First-principles data

| formula | space group | case | functional | remark | result |
|---|---|---|---|---|---|
| In2O5Pb3Se | P4/mmm | - | DFT (LDA) | doubtful: it includes the strain energy of another functional's geometry | ΔHf -1.25 eV/atom |
| Mo3Cu | Pm-3n | - | PET-OMAD-S (machine-learned potential) | - | compression modulus 231 GPa |
| Sc2Si4O11 | P-1 | +0.8% uniaxial strain along [100] | r²SCAN+rVV10 | - | average electron effective mass 1.42 m0 |
| As5BGa2In2 | Cm | - | DFT-HSE06 | - | calculated direct gap Eg,dir 0.914 eV |
| Cd2InO6Sb | R3 | under uniaxial strain of +2.25% in the [0001] direction, other dimensions fixed | DFT-HSE06 | - | calculated VBM–CBM gap 2.22 eV |
| Cu5Mn | Cmmm | - | DFT-r2SCAN | - | net magnetization 0.70 μB per atom |
| Mn2PtTi | P4/mmm | +−+− spin arrangement | vdW-DF-cx | - | net magnetization 0.00 μB per atom |
| CO2-III | Cmce | - | r²SCAN+D3(BJ) | - | directional harmonic mean hole mass ⟨1/mh*⟩⁻¹ 2.817 m0 |